DFT results

bare Mo(110) surface, AlCl3 adsorbed on a full inhibitor layer of (dimethylamino)trimethylsilane (bound by SiMe3(NMe2) → SiC5H14N* + ½ H2; 2.0 per nm²), cell footprint 1.54 nm², gas pressure set to 10 Pa by transition-state theory on r²SCAN+rVV10 (remark: not checked against measurements; the inhibitors move aside, over an unknown barrier; with estimated vibrations) => common logarithm of the fraction of sites occupied by the intact molecule at equilibrium at 250 °C, disregarding reactions 0.0
bare Ru(0001) surface, bis(ethylcyclopentadienyl)ruthenium adsorbed on a full inhibitor layer of FC6H4NH2 (bound by FC6H4NH2 → C6H5NF* + ½ H2; 2.5 per nm²), cell footprint 1.57 nm², gas pressure set to 10 Pa by transition-state theory on r²SCAN+rVV10 (remark: not checked against measurements; with estimated vibrations) => common logarithm of the fraction of sites occupied by the intact molecule at equilibrium at 250 °C, disregarding reactions -6.7
bare W(110), tetrakis(dimethylamido)hafnium adsorbed on a full inhibitor layer of (tert-butyl)(dimethylamino)dimethylsilane (bound by SiMe2(tBu)(NMe2) → SiC8H20N* + ½ H2; 2.0 per nm²), 1.48 nm² cell, gas at 10 Pa by transition-state theory on r²SCAN+rVV10 (remark: not checked against measurements; with estimated vibrations) => common logarithm of the fraction of sites occupied by the intact molecule at equilibrium at 250 °C, disregarding reactions -8.9
aminated (001) facet of monoclinic HfO2 with bridge sites occupied by NH2 at 3.8 groups/nm² and OH at 3.8 groups/nm², bis(ethylcyclopentadienyl)ruthenium adsorbed, cell footprint 1.06 nm², gas pressure set to 10 Pa by transition-state theory on HSE06-D3(BJ)//r²SCAN+rVV10 (remark: not checked against measurements; crowded by its periodic images; the slab has a lower form) => common logarithm of the fraction of sites occupied by the intact molecule at equilibrium at 250 °C, disregarding reactions -3.2
methylated amorphous SiO2 (a model of SiOCH), with 2.8 Si-CH3 and 1.4 OH per nm², carrying the product of O-H* + Mo(MeCp)(CO)2(NO) → O-Mo(CO)2(NO)* + MeCpH, H2 adsorbed, cell footprint 1.45 nm², gas pressure set to 10 Pa by transition-state theory on optB88-vdW//r²SCAN+rVV10 (remark: not checked against measurements; one patch of a glass that a learned potential made; the slab may have a lower form) => common logarithm of the fraction of sites occupied by the intact molecule at equilibrium at 250 °C, disregarding reactions -10.1
clean TiN (100) facet, Mo(CO)6 adsorbed on a full inhibitor layer of butanethiol (bound by BuSH → C4H9S* + ½ H2; 5.6 per nm²), cell footprint 1.78 nm², gas pressure set to 10 Pa by transition-state theory on optB88-vdW//r²SCAN+rVV10 (remark: not checked against measurements; its electronic state is in doubt; the reference layer relaxed to a lower form; with estimated vibrations) => common logarithm of the fraction of sites occupied by the intact molecule at equilibrium at 250 °C, disregarding reactions -9.3
Ru(0001) surface covered by disordered RuO2 with 3.8 OH/nm² (Ru native-oxide model), H2O adsorbed on a full inhibitor layer of aniline (bound by aniline + OH* → C6H6N* + H2O; 3.8 per nm²), cell footprint 1.57 nm², gas pressure set to 10 Pa by transition-state theory on r²SCAN+rVV10 (remark: this method missed its lab check on layers' densities and losses; its electronic state is in doubt; one patch of a glass that a learned potential made) => common logarithm of the fraction of sites occupied by the intact molecule at equilibrium at 250 °C, disregarding reactions -1.0
amorphous Al2O3 with 7.2 F per nm², bis(cyclopentadienyl)ruthenium adsorbed, 1.11 nm² cell, gas at 10 Pa by transition-state theory on r²SCAN+rVV10 (remark: not checked against measurements; one patch of a glass that a learned potential made; the slab has a lower form) => common logarithm of the fraction of sites occupied by the intact molecule at equilibrium at 250 °C, disregarding reactions -3.7
bare Cu(111) surface, tris(acetylacetonato)rhodium adsorbed, cell footprint 1.48 nm², gas pressure set to 10 Pa by transition-state theory on optB88-vdW//r²SCAN+rVV10 (remark: not checked against measurements; a lower, reacted state exists) => common logarithm of the fraction of sites occupied by the intact molecule at equilibrium at 250 °C, disregarding reactions -7.9
a-MoO3 with 4.1 OH/nm² (Mo native oxide model), HfCl4 adsorbed on a full inhibitor layer of bis(dimethylamino)dimethylsilane (bound by SiMe2(NMe2)2 + H* → SiC4H12N* + C2H7N; 2.0 per nm²), less one molecule per cell,, cell footprint 1.46 nm², gas pressure set to 10 Pa by transition-state theory on HSE06-D3(BJ)//r²SCAN+rVV10 (remark: not checked against measurements; one patch of a glass that a learned potential made; with estimated vibrations) => common logarithm of the fraction of sites occupied by the intact molecule at equilibrium at 250 °C, disregarding reactions -2.3